Computed values

Crystal, Space group, Case, Functional, Remark, Result
CdGaAsS, R3m, "C on As's site, in the growth that favours it most", r2SCAN with HSE06 band edges, -, defect formation energy at mid-gap 2.30 eV
tetragonal Cu2MgGeSe4, "I-42m, tetragonal", "(101) surface, terminated by a half layer of Mg over Se, from the bulk band edges", DFT (r2SCAN), -, E_vac − E_CBM 4.95 eV
BaCaFe4O8, P-31m, "(0001) surface, ending in half a plane of BaO2 over 2 Fe", r2SCAN+U, -, filled surface-state level above E_v 1.02 eV; energy of the lowest unoccupied surface state below the CBM 1.28 eV; isotropic part of the surface stress tensor (positive for tension) 1.0 N/m
trigonal AgScP2S6, "P-31c, trigonal", N on the S site, DD-RSH-CAM, further charges may be stable, ε(0/-) − E_v 0.75 eV; E_c − ε(0/-) 2.82 eV
monoclinic Sr2Ru2Ge2N, "C2/m, monoclinic", "(20-1) surface, terminated by a half layer of N over Sr", DFT (r2SCAN), -, outward relaxation of surface N atoms relative to the slab center -0.39 Å
orthorhombic SrPdIn, "Pnma, orthorhombic", "neutral Pd-site vacancy, Pd-rich", DFT (r2SCAN), -, defect formation enthalpy ΔH_f 1.49 eV
Y3Ga5O12, Ia-3d, N on O's site, r2SCAN with HSE06 band edges, further charges may be stable, emission FWHM at 300 K for electron capture in charge state 0 0.64 eV
orthorhombic Sr3CuFe2O8, "Pmmm, orthorhombic", "(100) surface, terminated by Sr3O2 over CuFe2O6", DFT (r2SCAN), -, vacuum work function 2.10 eV
BiInTe2, R3m, "interstitial H, in the growth that favours it most", r2SCAN+rVV10 with HSE06 band edges, "The perfect crystal gains by a distortion that a defect or a carrier set off in another calculation, so it is probably unstable at 0 K, and these numbers are for the undistorted form", defect formation energy at mid-gap 0.88 eV
orthorhombic LaTiO3, -, -, r2SCAN+U, -, energy above the convex hull 0.0 meV atom⁻¹; density 6.18 g/cm³
triclinic SrSc2(SeO3)4, "P-1, triclinic", Sr self-interstitial, r2SCAN with HSE06 band edges, further charges may be stable, ε(2+/0) − E_v 3.23 eV; E_c − ε(2+/0) 2.40 eV
cubic LaTi2Al20, "Fd-3m, cubic", "neutral La-site vacancy, La-rich", DFT (r2SCAN), -, defect formation enthalpy ΔH_f 3.12 eV
monoclinic Cu2HfTe2Se, "C2/m, monoclinic", -, DFT (r2SCAN), -, ΔE_f -0.67 eV/atom
orthorhombic BaSi2O2N2, "Pbcn, orthorhombic", Ba-site vacancy, r2SCAN with HSE06 band edges, further charges may be stable, "ZPL (e⁻ capture at q = -1) 3.48 eV; reorganization energy for electron capture by the q = -1 defect 1.02 eV; mean phonon energy E_ph for capture of an electron by the -1 charge state 85 meV; Huang–Rhys factor (lower bound) for electron capture in the -1 charge state 12.0; classical nonradiative multiphonon (NMP) barrier for electron capture in charge state -1 1.49 eV; E_em (radiative e⁻ capture, initial charge -1) 2.46 eV"
orthorhombic Ti3O3N2, "Cmcm, orthorhombic", "interstitial H atom, defect formation energy minimized over growth conditions", r2SCAN with HSE06 band edges, -, energy of formation for net charge +1 with the electron chemical potential at the VBM -1.16 eV; energy of formation for net charge 0 with the electron chemical potential at the VBM 1.56 eV; energy of formation for net charge -1 with the electron chemical potential at the VBM 4.51 eV
triclinic Cu2InAlSeS3, "P1, triclinic", "(10-1) surface, terminated by Cu over Se, from the bulk band edges", DFT (r2SCAN), -, ionization energy 5.36 eV
BaMgTe2, Pnma, "interstitial Te, in the growth that favours it most", r2SCAN+rVV10 with HSE06 band edges, further charges may be stable, defect formation energy at mid-gap 1.15 eV
GdAl0.375Sc0.625O3, Pnma, random alloy, hybrid DFT (HSE06), -, calculated energy band gap 6.31 eV
Pd, Fm-3m, dilute Ca solute, DFT (r2SCAN), it replaces Pd, solution energy E_sol (elemental solute reference) -1.83 eV; solution energy referenced to the solute chemical potential at saturation 0.46 eV; volume change 6.9 Å³ per solute atom
monoclinic Tl3InS2, "C2/m, monoclinic", -, r2SCAN+rVV10, -, exfoliation energy of the unrelaxed monolayer 28.5 meV Å⁻²; centre-to-centre layer separation in the crystal 6.36 Å; minimum interlayer atom–atom distance 3.44 Å
orthorhombic LiSi2N3, "Cmc21, orthorhombic", "Fe on the Li site, defect formation energy minimized over growth conditions", r2SCAN with HSE06 band edges, -, energy of formation for net charge -3 with the electron chemical potential at the VBM 18.68 eV
alpha-CuInSe2, -, dilute Al dopant, DFT (r2SCAN), it replaces In, solution energy referenced to the solute chemical potential at saturation 0.10 eV; volume change -12.1 Å³ per solute atom
rhombohedral SbAsTeSe2, "R3m, rhombohedral", "F on the Se site, Wyckoff position 3a at (0, 0, 0.39), chemical potentials most favourable to the defect", r2SCAN+rVV10 with HSE06 band edges, -, energy of formation for net charge +1 with the electron chemical potential at the VBM 0.57 eV; energy of formation for net charge 0 with the electron chemical potential at the VBM 1.06 eV; energy of formation for net charge -1 with the electron chemical potential at the VBM 1.68 eV
orthorhombic Ag2SO4, -, "N on the O site, defect formation energy minimized over growth conditions", r2SCAN with HSE06 band edges, -, defect formation energy at mid-gap 3.52 eV
cubic Ga4As3P, "P-43m, cubic", "(210) surface, terminated by a half layer of As over 2 Ga, from the bulk band edges", hybrid DFT (HSE06), -, E_vac − E_CBM 3.68 eV
Na2Cu2Si4O11, P-1, "(001) surface, ending in O over Cu, from the bulk band edges", DFT (r2SCAN), -, ionization energy 6.39 eV
monoclinic Ca3Ga2P4, "C2/c, monoclinic", "Ga-on-P antisite, Wyckoff site 8f, x = 0.11, y = 0.33, z = 0.48", r2SCAN with HSE06 band edges, -, N_unpaired (q = +2) 0.00; N_unpaired (q = +1) 1; N_unpaired (q = 0) 0.00; N_unpaired (q = -1) 1; N_unpaired (q = -2) 0.00
tetragonal K2AlF5, "P4/mmm, tetragonal", "(100) surface, terminated by a half layer of K over 2 F, from the bulk band edges", DFT (r2SCAN), -, E_vac − E_CBM -1.39 eV
RbK2TbV2O8, P-3m1, "(01-11) surface, ending in half a plane of Rb over KO", DFT (r2SCAN), -, outward relaxation of surface Rb atoms relative to the slab center -0.51 Å
monoclinic Mg6SeS5, "C2/m, monoclinic", -, DFT (r2SCAN), -, energy above the convex hull 9 meV atom⁻¹; atomisation energy per atom 3.93 eV/atom; density 2.95 g/cm³
rock-salt SrSe, -, "Br on the Se site, defect formation energy minimized over growth conditions", r2SCAN+rVV10 with HSE06 band edges, further charges may be stable, energy of formation for net charge +1 with the electron chemical potential at the VBM -2.88 eV; energy of formation for net charge 0 with the electron chemical potential at the VBM 0.14 eV
ZrCuSiAs-type LaMnAsO, -, "(102) surface, terminated by MnO over As, from the bulk band edges", DFT (r2SCAN), -, E_vac − E_CBM 2.75 eV